Q: What does r2SCAN give for the P–Mg complex (PIn–MgIn) in cubic InP (space group F-43m, No. 216) (charge 0, C1 symmetry, local vibrational mode: the 2nd highest of 12 found about its light atoms) (remark: further local modes may be missing)?
A: The wave number within the harmonic approximation is 372 cm^-1, the vibrational wavenumber in the harmonic approximation using a cell with 64 sites and a single k point is 377 cm^-1 and the harmonic mode frequency ω (defect Mg as ²⁶Mg instead of ²⁴Mg) is 366 cm^-1.

Q: What does LAK on r²SCAN geometries give for an In atom (bonded to 6 O; 2.74 Å from the defect) at interstitial H (charge -1; as a hydroxyl; nearest metals In at 2.5 Å, Zn at 2.6 Å, In at 2.7 Å, In at 2.7 Å and Zn at 2.8 Å) in amorphous phase of In-Ga-Zn-O with 1:2:1 cation stoichiometry (remark: such values missed their lab check, which had only other elements; a learned potential made the glass; it may ionize in a larger cell; metals trap two of the electrons, and in HSE06 such forms are almost never as stable as charge +1; includes a lasting rearrangement of the glass)?
A: The ¹¹⁵In nuclear quadrupole coupling constant (C_Q) is 92 MHz.